Calculated properties

HgMg3Se2Te2 [R3m, No. 160] by PET-OMat-S+D3(BJ) (machine-learned potential) -> ΔHf -0.80 eV per atom